Within r²SCAN ΔSCF on r²SCAN+rVV10 geometries, an O atom (in C8H10O2Ru; bonded to C, and to Ti of the surface; O-C 1.20 Å, O-surface Ti 2.22 Å) of the adsorbed product of the step Ru(dmbd)(CO)3 → Ru(dmbd)(CO)2* + CO* (dmbd = 2,3-dimethylbutadiene) on clean (100) surface of TiN (at a coverage of 0.86/nm²) (remark: its lab check passed, but had no case like this; the product may have lower forms) is found to have an O 1s core-level binding energy (CLBE, Fermi-level reference, aligned to one measured peak) of 532.37 eV.